First-principles data

MS0 run on Sn₃Ge₇Si₂ [Cm], neutral Ge vacancy defect (Vac_Ge) (site 2 of 7), supercell of 36 atoms finished: density of states within about 0.4 eV of the Fermi level = 0.170 states/eV per atom
AM05 run on Ti₂Mo₃Si₄ [P2₁/c], (010) surface plane, t_film = 13.2 Å finished: density of states within about 0.2 eV of the Fermi level = 0.682 states/eV per atom